tungsten (110) (clean starting surface, added chlorine coverage 4.7 nm⁻²), recoil ejection of W from the surface, 0 K, 0.85 nm² cell, one trajectory: W kicked outward along the normal with 13.31 eV, 10 W-W and 2 W-Cl bonds to the surface, 1.83 Å below the topmost atom by r2SCAN molecular dynamics -> gain in potential energy (at 15.08 fs) 1.67 eV, gain in potential energy (at 31.74 fs) 3.75 eV, gain in potential energy (at 47.96 fs) 4.65 eV, gain in potential energy (at 70.16 fs) 7.09 eV, gain in potential energy (at 95.94 fs) 9.21 eV, gain in potential energy (at 122.73 fs) 9.93 eV
Si0.5Ge0.5(100)-(2×1) with one H on each dimer atom, then H replaced by Cl at 4.9 per nm², recoil ejection of GeCl from the surface, single trajectory, E_recoil = 7.038 eV, GeCl kicked collectively along the outward normal, 2 Ge–Ge + 1 Ge–Si bonds to the surface, Ge depth 2.06 Å below the top atom, cell area 1.22 nm², 0 K by r2SCAN molecular dynamics -> gain in potential energy (at 176.79 fs) 5.57 eV, gain in potential energy (at 227.39 fs) 5.54 eV
clean Mo(100), recoil ejection of Mo from the surface, single trajectory, 8.699 eV given to the Mo atom on top of the slab (9 Mo-Mo bonds to the surface), directed 25° off the outward normal along a random unobstructed azimuth, 0.79 nm² lateral cell, 0 K by r2SCAN molecular dynamics -> gain in potential energy (at 14.05 fs) 1.19 eV, gain in potential energy (at 30.96 fs) 2.46 eV, gain in potential energy (at 46.84 fs) 3.34 eV, gain in potential energy (at 67.02 fs) 4.13 eV, gain in potential energy (at 88.89 fs) 4.73 eV, gain in potential energy (at 115.78 fs) 5.24 eV